formula & space group & system & method & result \\
\hline
CdSnxSi1−xAs2 (x = 0.1) & I-42d & chemically disordered alloy & r²SCAN+rVV10 & mean atomic volume 24.1 Å³/atom \\
CuAlTeSe & Cc & (110) surface, outermost layer Cu, subsurface Te and Cu, from the bulk band edges & r²SCAN & electron affinity χ 3.44 eV \\